When In on Si's site in NiSi (space group Pnma) is calculated with LAK + defect scattering theory (remark: not checked against measurements), the residual resistivity in the dilute limit (averaged over directions) is 3.60 μΩ cm per at.%.
We ran RPBE//rev-vdW-DF2 on the surface step SiHCH3(ads) → CH3(ads) + SiH(ads) on CsCl-structured RuSi(110) with mixed Ru/Si termination and found that its activation barrier from the adsorbed reactant is 1.13 eV.
We ran DFT-r2SCAN on the coincidence interface of tetragonal MoSi2(110) with N-terminated WC-type TaN(0001) (matched at 4:9 surface cells, rotated by 0.1°, TaN strained by 2.8% and 2.5%) (remark: an idealized interface) and found that its shortest Mo-N distance across the interface is 2.06 Å, its shortest Mo-Ta distance across the interface is 2.85 Å, its shortest Si-N distance across the interface is 1.71 Å and its shortest Si-Ta distance across the interface is 2.56 Å.
When a random atom in amorphous 1:4:1 indium-gallium-zinc oxide (defect-free) is calculated with r2SCAN ΔSCF (remark: not checked against measurements; a learned potential made the glass), the scatter (1σ) of the core-level Zn 2p binding-energy shift (over 4 sites) is 0.30 eV.